Simulation summary

According to RPBE + harmonic transition-state theory on rescaled rev-vdW-DF2 geometries and vibrations, near-surface outward diffusion of atomic H in the Si-terminated IrSi(011) slab (axes b < a < c, 1.3 H atoms/nm², from its most stable site up to 2.15 Å deep to that on the surface, no tunneling) (remark: not checked against measurements) has a decimal logarithm of the rate constant k in reciprocal seconds at 200 °C of 8.9, a decimal logarithm of the rate constant k in reciprocal seconds at 300 °C of 9.6 and a decimal logarithm of the rate constant k in reciprocal seconds at 400 °C of 10.1.